DFT results

WSSe (P-6m2, No. 187), Br on the Se site (Br_Se), 1 in 8 by PET-OMat-S+D3(BJ) (machine-learned potential) -> ΔE_sub 0.70 eV
GaAs (P3m1, No. 156), C on the As site (C_As), 1 in 18 by SevenNet-0 (machine-learned potential) -> ΔE_sub 2.90 eV